At the r2SCAN+rVV10 level, a surface Mo atom (bonded to O and 10 Mo, and to O of the adsorbate; 1.1 Å below the adsorbate-free surface's top heavy atom) beside intact adsorbed HCOOH on O-covered Mo(110) (0.50 ML, threefold sites, 2×1) (areal coverage of 0.89 per square nanometer) (remark: at best metastable, as a reacted form is lower) shows a bond length Mo-O of 2.12 Å, a shortest bond length Mo-Mo of 2.61 Å, a longest bond length Mo-Mo of 3.18 Å and a bond length Mo-O (to the adsorbate) of 2.20 Å.